Calculated properties

DFT-r2SCAN gives Au6Zn2Al [C2/m] a DOS at the Fermi level (SOC included) of 0.20 per eV per atom.
r2SCAN+rVV10 predicts that orthorhombic Mg2RhBi5 [No. 63] has a DOS at the Fermi level (SOC included) of 0.47 per eV per atom.
r2SCAN+U+rVV10 predicts that monoclinic PuTiI4 [No. 12] has a DOS at the Fermi level (SOC included) of 0.69 per eV per atom.
r2SCAN+rVV10 predicts that trigonal CoThI [No. 164] has a DOS at the Fermi level (SOC included) of 0.20 per eV per atom.
DFT-r2SCAN gives monoclinic V5W5Cr2 [No. 12] a DOS at the Fermi level (SOC included) of 0.64 per eV per atom and a binding energy per atom relative to free atoms (SOC included) of 5.67 eV atom⁻¹.
DFT-r2SCAN gives orthorhombic Mg11Pd4Au9 [No. 65] a DOS at the Fermi level (SOC included) of 0.31 per eV per atom.
r2SCAN+rVV10 predicts that Pr4Bi3 [I-43d] (remark: 4f levels left out) has a DOS at the Fermi level (SOC included) of 0.88 per eV per atom.
DFT-r2SCAN gives rhombohedral Cu6Au12Ge [No. 148] a DOS at the Fermi level (SOC included) of 0.29 per eV per atom.
DFT-r2SCAN gives tetragonal W4SiB [No. 124] a DOS at the Fermi level (SOC included) of 0.50 per eV per atom and a binding energy per atom relative to free atoms (SOC included) of 7.04 eV atom⁻¹.
r2SCAN+rVV10 gives Sr2Rh3Bi4 [Fmmm] a DOS at the Fermi level (SOC included) of 0.46 per eV per atom.
DFT-r2SCAN gives tetragonal K2Au [No. 140] a DOS at the Fermi level (SOC included) of 0.43 per eV per atom.
r2SCAN+rVV10 gives monoclinic AcCCl [No. 12] a DOS at the Fermi level (SOC included) of 0.36 per eV per atom.
DFT-r2SCAN gives RhPt6Zn [P4/mmm] a DOS at the Fermi level (SOC included) of 1.01 per eV per atom and a binding energy per atom relative to free atoms (SOC included) of 4.88 eV atom⁻¹.
DFT-r2SCAN gives rhombohedral CoPd2Au [No. 166] a DOS at the Fermi level (SOC included) of 0.83 per eV per atom.
r2SCAN+rVV10 predicts that Hg3Se2S [Cmc21] has a DOS at the Fermi level (SOC included) of 0.002 per eV per atom.
DFT-r2SCAN gives LaY2Ir7Cu2 [R-3m] a DOS at the Fermi level (SOC included) of 0.70 per eV per atom and a binding energy per atom relative to free atoms (SOC included) of 6.04 eV atom⁻¹.